Relaxed structures from a DFT study of Sn on In's site at the In core of the 90° Shockley partial in InP (F-43m)

They can include metastable forms and reference structures, such as a clean host or a free molecule. Learned potentials proposed many of the starting structures, and made any amorphous part.

The defect in the dipole's cell (In287P288Sn, charge +3), relaxed in r2SCAN:
576
Lattice="20.4103 -20.5032 0.021 22.9027 20.5032 -0.0398 0 0 16.707" pbc="T T T"
P 11.42 -10.675 0.016
In 28.279 -9.811 0.003
P 21.138 -7.261 0.008
P 28.305 -7.262 0.008
In 16.336 -6.403 0.004
In 23.547 -6.394 0.006
In 30.704 -6.422 0.027
P 30.783 -3.859 0.012
P 37.695 -3.927 -0.003
P 16.48 -3.844 0.008
P 23.693 -3.835 0.004
In 18.932 -2.988 0.011
In 26.101 -2.957 -0.004
P 19.331 -0.449 0.031
In 21.75 0.442 -0.003
P 36.881 2.936 -0.011
P 22.066 2.988 0
P 15.012 3.097 -0.005
In 17.396 3.908 0.002
In 24.488 3.863 -0.007
P 17.44 6.445 0.01
P 24.597 6.418 -0.004
P 31.884 6.356 0.036
In 34.308 7.241 -0.012
In 19.837 7.284 -0.002
In 27.02 7.258 -0.001
P 12.651 9.805 -0.012
P 19.839 9.832 0.005
P 27.053 9.821 -0.009
In 15.048 10.639 0.035
In 22.236 10.688 -0.011
In 29.473 10.668 0.002
P 22.178 13.246 -0.019
P 29.442 13.237 -0.025
In 17.395 14.03 -0.004
In 24.58 14.09 -0.029
In 31.868 3.776 0.111
P 15.008 13.183 0.09
In 14.597 0.587 0.212
In 33.187 -3.082 0.29
P 33.937 -0.612 0.9
In 12.062 0.658 1.379
P 36.011 -0.628 1.738
P 12.728 -3.683 1.95
In 12.664 -6.29 2.04
P 30.049 -0.496 2.008
In 4.671 0.434 2.045
In 25.381 0.446 1.998
In 40.851 0.449 2.032
P 11.45 3.072 1.969
In 6.746 3.916 2.001
In 13.816 3.986 2.043
In 9.076 7.282 2.036
In 23.223 17.508 2.04
P 22.856 20.057 2.034
P 17.628 -17.506 2.083
In 20.032 -16.643 2.086
P 19.913 -14.092 2.088
P 27.091 -14.056 2.07
In 15.028 -13.268 2.094
In 22.311 -13.232 2.086
P 15.037 -10.686 2.092
P 22.286 -10.679 2.089
P 29.456 -10.686 2.084
In 31.863 -9.887 2.091
In 10.216 -9.784 2.108
In 17.463 -9.826 2.095
In 24.681 -9.811 2.09
P 31.846 -7.355 2.096
P 17.518 -7.258 2.105
P 24.721 -7.261 2.091
P 10.234 -7.189 2.089
In 19.946 -6.406 2.098
In 27.121 -6.416 2.09
P 27.227 -3.861 2.081
P 5.203 -3.849 2.087
P 20.097 -3.845 2.108
In 36.516 -3.14 2.101
In 7.63 -3.023 2.111
In 15.273 -2.951 2.074
In 22.524 -2.968 2.088
In 29.623 -3.036 2.096
P 7.142 -0.469 2.06
P 22.934 -0.427 2.072
In 18.24 0.433 2.146
P 4.397 2.983 2.055
P 18.495 2.982 2.097
P 25.705 2.992 2.068
In 35.545 3.717 2.076
In 28.163 3.821 2.074
In 20.899 3.855 2.093
P 35.509 6.315 2.065
P 20.999 6.409 2.09
P 28.242 6.388 2.081
P 13.848 6.503 2.084
In 30.676 7.229 2.128
In 16.261 7.284 2.099
In 23.403 7.275 2.086
P 16.249 9.821 2.119
P 23.431 9.833 2.081
P 30.706 9.813 2.091
In 18.643 10.67 2.096
In 25.842 10.681 2.077
P 18.587 13.22 2.094
P 25.801 13.244 2.064
In 20.973 14.086 2.074
In 28.214 14.088 2.065
P 20.84 16.643 2.053
In 34.227 -6.532 2.225
P 15.839 -0.45 2.182
P 33.035 2.883 2.249
P 34.167 -3.996 2.412
In 32.353 0.416 2.65
P 12.032 -0.346 3.895
P 39.572 -0.437 4.048
In 28.827 0.428 4.04
In 37.086 0.429 3.986
P 13.86 -7.18 4.149
In 11.586 -2.89 4.108
P 26.439 -0.438 4.136
In 1.142 0.436 4.142
In 7.837 0.672 4.149
P 14.898 2.991 4.13
P 36.854 2.971 4.144
P 7.935 3.149 4.138
In 39.29 3.841 4.124
In 10.36 3.927 4.082
P 10.268 6.458 4.131
P 29.498 13.293 4.15
P 24.442 16.645 4.132
In 19.64 17.527 4.129
P 21.237 -17.519 4.17
In 23.622 -16.646 4.169
P 16.277 -14.102 4.176
P 23.508 -14.1 4.173
In 18.694 -13.244 4.175
In 25.892 -13.231 4.167
P 11.421 -10.685 4.189
P 18.677 -10.685 4.178
P 25.857 -10.689 4.175
In 28.254 -9.863 4.171
In 13.832 -9.773 4.168
In 21.089 -9.828 4.177
P 21.141 -7.271 4.18
P 28.251 -7.327 4.178
In 30.663 -6.585 4.19
In 16.314 -6.374 4.189
In 23.545 -6.4 4.177
In 9.021 -6.302 4.181
P 30.641 -4.065 4.168
P 37.707 -3.901 4.202
P 16.427 -3.806 4.202
P 23.686 -3.846 4.174
P 9.048 -3.684 4.17
In 3.938 -3.01 4.17
In 18.901 -2.971 4.188
In 26.092 -2.984 4.167
P 3.567 -0.455 4.154
In 14.586 0.435 4.202
In 21.778 0.438 4.187
P 29.356 2.946 4.184
P 22.079 2.986 4.173
In 17.314 3.84 4.174
In 24.502 3.855 4.159
P 31.879 6.348 4.24
P 17.405 6.395 4.187
P 24.611 6.416 4.166
In 34.309 7.227 4.159
In 12.662 7.308 4.173
In 19.808 7.254 4.177
In 27.032 7.27 4.166
P 12.642 9.838 4.179
P 19.829 9.808 4.179
P 27.074 9.841 4.162
In 15.056 10.625 4.215
In 22.225 10.676 4.17
In 29.496 10.707 4.171
P 22.176 13.234 4.161
In 17.397 14.048 4.188
In 24.576 14.085 4.152
P 19.335 -0.436 4.255
In 31.85 3.768 4.331
P 15.028 13.16 4.267
In 32.927 -3.12 4.491
P 32.251 -0.633 5.129
P 30.172 -0.63 5.951
P 36.124 -0.5 6.131
In 40.823 0.437 6.136
In 11.38 0.646 6.096
In 29.584 -3.123 6.242
In 7.641 -3.005 6.235
In 4.688 0.44 6.248
P 4.407 2.987 6.235
P 11.46 3.135 6.234
In 28.128 3.851 6.245
P 35.558 6.403 6.249
In 9.077 7.296 6.224
In 25.847 10.678 6.25
P 25.807 13.243 6.238
In 20.976 14.096 6.246
In 28.22 14.09 6.234
P 20.84 16.655 6.22
In 23.226 17.519 6.218
P 22.863 20.07 6.178
P 17.608 -17.515 6.253
In 20.021 -16.656 6.256
P 19.904 -14.101 6.264
P 27.094 -14.045 6.265
In 15.069 -13.221 6.264
In 22.306 -13.242 6.264
P 15.051 -10.651 6.254
P 22.279 -10.688 6.267
P 29.458 -10.672 6.261
In 31.86 -9.859 6.293
In 10.216 -9.79 6.277
In 17.478 -9.816 6.264
In 24.675 -9.822 6.261
P 17.53 -7.255 6.261
P 24.709 -7.272 6.267
P 31.847 -7.326 6.303
P 10.23 -7.196 6.273
In 19.955 -6.405 6.266
In 27.11 -6.445 6.268
In 12.668 -6.32 6.259
P 27.191 -3.894 6.266
P 5.215 -3.845 6.251
P 20.104 -3.849 6.263
P 12.733 -3.719 6.259
In 22.53 -2.976 6.263
In 36.509 -3.046 6.274
In 15.245 -2.917 6.305
P 7.152 -0.446 6.269
P 22.938 -0.437 6.27
In 18.079 0.441 6.311
In 25.351 0.46 6.251
P 18.473 2.98 6.265
P 25.686 3.002 6.257
In 20.89 3.844 6.255
In 35.639 3.843 6.274
In 6.753 3.928 6.272
In 13.894 3.928 6.252
P 20.998 6.403 6.263
P 28.231 6.411 6.262
P 13.846 6.46 6.253
In 16.254 7.274 6.279
In 23.406 7.268 6.253
In 30.662 7.254 6.305
P 16.248 9.814 6.303
P 23.435 9.828 6.255
P 30.7 9.831 6.267
In 18.645 10.659 6.268
P 18.598 13.208 6.266
In 34.24 -6.52 6.37
P 15.579 -0.364 6.41
P 33.221 2.94 6.429
P 34.192 -3.979 6.487
In 33.845 0.465 6.82
P 10.563 -0.49 8.178
In 29.126 0.436 8.193
In 37.363 0.406 8.161
P 21.234 -17.52 8.341
In 23.619 -16.648 8.346
P 23.517 -14.095 8.348
In 25.891 -13.187 8.345
P 25.878 -10.646 8.349
In 28.28 -9.808 8.347
P 13.89 -7.223 8.331
P 16.48 -3.839 8.347
In 11.299 -2.993 8.281
In 26.102 -2.958 8.346
P 39.753 -0.452 8.266
P 19.327 -0.446 8.347
P 26.636 -0.431 8.264
In 1.141 0.433 8.318
In 21.747 0.444 8.333
P 36.882 2.937 8.341
P 7.951 3.039 8.329
P 22.066 2.989 8.347
P 29.39 2.976 8.311
In 24.488 3.865 8.343
In 39.293 3.856 8.316
In 10.3 3.971 8.346
P 24.598 6.42 8.349
P 10.267 6.492 8.318
In 34.307 7.243 8.343
In 12.675 7.29 8.346
P 12.656 9.819 8.347
P 27.053 9.824 8.345
In 22.243 10.697 8.344
P 29.441 13.239 8.333
P 22.188 13.255 8.335
In 17.398 14.035 8.35
In 24.591 14.102 8.327
P 24.466 16.663 8.305
In 19.642 17.496 8.316
P 16.281 -14.089 8.355
In 18.698 -13.235 8.355
P 11.419 -10.674 8.372
P 18.676 -10.675 8.356
In 13.841 -9.802 8.351
In 21.089 -9.819 8.355
P 21.138 -7.261 8.359
P 28.306 -7.259 8.358
In 8.952 -6.401 8.364
In 16.335 -6.399 8.352
In 23.547 -6.395 8.357
In 30.705 -6.422 8.38
P 30.783 -3.859 8.365
P 37.697 -3.923 8.35
P 8.864 -3.831 8.36
P 23.694 -3.836 8.354
In 3.972 -2.995 8.35
In 18.933 -2.985 8.356
P 3.601 -0.441 8.361
In 8.212 0.504 8.392
P 15.016 3.115 8.361
In 17.401 3.915 8.366
P 31.884 6.356 8.389
P 17.447 6.453 8.366
In 19.844 7.291 8.354
In 27.02 7.26 8.352
P 19.846 9.839 8.359
In 15.054 10.647 8.392
In 29.472 10.67 8.357
P 15.011 13.19 8.445
In 31.867 3.776 8.464
In 33.186 -3.082 8.643
In 14.567 0.609 8.592
P 33.935 -0.611 9.254
In 12.085 0.624 9.901
P 36.01 -0.626 10.089
P 12.764 -3.72 10.314
In 25.38 0.447 10.346
P 17.632 -17.504 10.431
In 20.037 -16.643 10.432
P 19.915 -14.092 10.437
P 27.085 -14.039 10.423
In 15.029 -13.268 10.446
In 22.315 -13.232 10.435
P 15.038 -10.686 10.443
P 22.287 -10.679 10.439
P 29.451 -10.655 10.439
In 17.464 -9.825 10.446
In 24.683 -9.811 10.44
P 24.721 -7.26 10.443
In 19.946 -6.404 10.448
In 27.12 -6.414 10.441
In 12.677 -6.317 10.398
P 27.226 -3.859 10.433
In 22.525 -2.966 10.438
In 29.622 -3.035 10.449
In 15.301 -2.943 10.425
P 30.047 -0.495 10.362
P 22.932 -0.425 10.413
In 40.861 0.452 10.37
P 4.391 2.982 10.414
P 18.516 2.985 10.449
P 25.706 2.992 10.418
P 11.443 3.06 10.396
In 35.545 3.717 10.428
In 28.163 3.821 10.426
In 6.73 3.931 10.388
In 20.913 3.861 10.444
In 13.809 3.979 10.416
P 35.51 6.315 10.417
P 21.008 6.415 10.444
P 28.242 6.389 10.434
P 13.853 6.499 10.447
In 9.06 7.32 10.397
In 23.411 7.282 10.44
P 23.438 9.841 10.435
P 30.706 9.815 10.444
In 18.646 10.673 10.449
In 25.849 10.692 10.432
P 18.591 13.222 10.447
P 25.814 13.257 10.42
In 20.976 14.09 10.426
In 28.227 14.111 10.424
P 20.844 16.646 10.404
In 23.228 17.511 10.391
P 22.868 20.061 10.359
In 31.864 -9.878 10.45
In 10.216 -9.782 10.465
P 17.518 -7.256 10.452
P 31.848 -7.347 10.452
P 10.236 -7.187 10.451
P 5.229 -3.823 10.451
P 20.097 -3.842 10.454
In 36.517 -3.137 10.454
In 7.648 -2.945 10.479
P 15.894 -0.446 10.505
In 4.777 0.442 10.459
In 18.28 0.432 10.479
In 30.676 7.23 10.482
In 16.265 7.284 10.455
P 16.252 9.823 10.474
In 34.229 -6.527 10.58
P 7.249 -0.387 10.554
P 33.035 2.883 10.602
P 34.168 -3.992 10.766
In 32.351 0.416 11.004
P 12.321 -0.422 12.287
In 37.088 0.429 12.335
P 39.574 -0.435 12.387
In 28.823 0.428 12.394
P 21.225 -17.516 12.523
In 23.611 -16.643 12.523
P 16.278 -14.101 12.528
P 23.504 -14.096 12.526
In 18.696 -13.243 12.525
In 25.887 -13.224 12.523
P 11.423 -10.688 12.543
P 18.678 -10.684 12.529
P 25.853 -10.682 12.53
In 13.836 -9.782 12.525
In 21.09 -9.826 12.529
In 28.246 -9.849 12.529
P 21.14 -7.268 12.532
P 28.249 -7.315 12.533
P 13.868 -7.192 12.511
In 30.662 -6.58 12.545
In 16.319 -6.378 12.541
In 23.545 -6.399 12.53
In 9.027 -6.273 12.54
P 30.641 -4.061 12.523
P 23.684 -3.844 12.527
P 9.058 -3.65 12.539
In 3.932 -3.002 12.523
In 18.912 -2.97 12.542
In 26.091 -2.983 12.52
In 11.618 -2.923 12.461
P 3.534 -0.455 12.485
P 26.434 -0.437 12.489
In 1.124 0.439 12.479
In 21.795 0.44 12.537
P 29.355 2.946 12.537
P 14.94 2.986 12.477
P 22.09 2.989 12.526
P 36.855 2.972 12.496
P 7.885 3.153 12.496
In 17.34 3.848 12.526
In 39.291 3.842 12.474
In 24.51 3.857 12.512
In 10.273 3.997 12.46
P 17.414 6.399 12.541
P 24.616 6.419 12.52
P 10.263 6.515 12.484
In 34.31 7.226 12.512
In 12.668 7.315 12.532
In 19.814 7.258 12.532
In 27.037 7.275 12.519
P 12.647 9.844 12.536
P 19.831 9.811 12.533
P 27.079 9.845 12.515
In 22.227 10.678 12.524
In 29.501 10.715 12.524
P 22.175 13.235 12.514
P 29.507 13.303 12.505
In 17.398 14.05 12.541
In 24.575 14.086 12.505
P 24.438 16.644 12.485
In 19.64 17.528 12.479
P 37.707 -3.899 12.555
P 16.441 -3.81 12.553
P 19.358 -0.436 12.601
In 14.747 0.429 12.59
P 31.879 6.347 12.593
In 15.059 10.629 12.57
P 15.03 13.163 12.621
In 8.215 0.65 12.7
In 31.85 3.767 12.685
In 32.927 -3.118 12.845
P 32.25 -0.631 13.483
Sn 10.776 0.636 13.977
P 30.171 -0.628 14.305
P 36.129 -0.499 14.483
In 40.808 0.436 14.483
P 11.438 3.039 14.516
P 22.84 20.067 14.515
P 17.601 -17.515 14.607
In 20.012 -16.653 14.609
P 19.902 -14.099 14.618
P 27.079 -14.04 14.624
In 15.072 -13.223 14.619
In 22.304 -13.24 14.617
P 15.053 -10.653 14.613
P 22.277 -10.686 14.622
P 29.451 -10.657 14.618
In 31.858 -9.857 14.647
In 10.217 -9.789 14.629
In 17.48 -9.816 14.618
In 24.673 -9.82 14.619
P 17.531 -7.255 14.618
P 24.707 -7.271 14.623
P 10.234 -7.194 14.623
In 19.956 -6.404 14.622
In 27.109 -6.443 14.627
In 12.674 -6.327 14.62
P 5.197 -3.86 14.6
P 27.189 -3.892 14.621
P 20.104 -3.847 14.623
P 12.752 -3.732 14.62
In 29.583 -3.121 14.597
In 7.603 -2.961 14.593
In 22.53 -2.974 14.62
In 36.509 -3.045 14.627
P 6.968 -0.458 14.613
P 22.935 -0.434 14.632
In 4.596 0.441 14.601
In 25.349 0.46 14.608
P 4.375 2.992 14.595
P 18.491 2.979 14.619
P 25.687 3.003 14.613
In 20.903 3.846 14.61
In 35.641 3.841 14.627
In 6.724 3.929 14.604
In 13.866 3.862 14.584
In 28.128 3.851 14.6
P 13.832 6.409 14.6
P 21.002 6.403 14.617
P 28.232 6.411 14.615
P 35.56 6.402 14.603
In 9.058 7.313 14.578
In 16.236 7.252 14.63
In 23.408 7.266 14.607
P 23.434 9.826 14.609
P 30.701 9.831 14.619
In 18.636 10.649 14.621
In 25.845 10.673 14.603
P 18.591 13.199 14.619
P 25.801 13.236 14.591
In 20.97 14.09 14.598
In 28.213 14.082 14.586
P 20.831 16.65 14.572
In 23.215 17.515 14.568
P 31.847 -7.324 14.657
In 34.24 -6.519 14.724
In 15.263 -2.93 14.661
In 18.141 0.437 14.678
In 30.663 7.255 14.658
P 16.24 9.796 14.655
P 34.193 -3.978 14.84
P 15.671 -0.391 14.793
P 33.222 2.94 14.782
In 33.847 0.465 15.173
P 10.548 -0.432 16.319
In 29.125 0.436 16.548
In 37.364 0.404 16.518
In 11.282 -2.939 16.591
P 39.754 -0.452 16.624
P 26.635 -0.43 16.621
In 8.162 0.454 16.64
In 10.276 3.935 16.614
P 10.261 6.462 16.646
P 21.217 -17.519 16.699
In 23.602 -16.642 16.7
P 16.281 -14.09 16.711
P 23.51 -14.091 16.706
In 18.697 -13.235 16.71
In 25.886 -13.188 16.703
P 18.676 -10.675 16.712
P 25.875 -10.647 16.709
In 13.841 -9.801 16.709
In 21.088 -9.819 16.71
P 13.89 -7.222 16.695
In 8.953 -6.396 16.709
P 8.861 -3.825 16.692
In 3.948 -3.01 16.691
P 3.497 -0.467 16.697
In 1.071 0.431 16.675
P 7.931 3.005 16.651
P 29.391 2.976 16.666
In 39.291 3.854 16.672
In 12.667 7.273 16.682
P 24.445 16.649 16.657
In 19.639 17.494 16.67
